LAK on r2SCAN geometries predicts that an In atom (bonded to 5 O; 3.26 Å from the defect) at interstitial H (charge +1; as a hydroxyl; nearest metals Ga at 2.4 Å, Zn at 2.4 Å, Zn at 2.6 Å, Zn at 2.9 Å and Zn at 3.2 Å) in InGaZnO4 (amorphous, quench rate = 270 K/ps) (remark: such values missed their lab check, which had only other elements; a learned potential made the glass) has a quadrupole coupling C_Q of ¹¹⁵In of -148 MHz.